Simulation summary

According to r2SCAN, Ni3Te2 [P21/m] (r2SCAN structure, axes b < a < c) has a Fermi velocity averaged over the Fermi surface of 3.26 ×10⁵ m/s.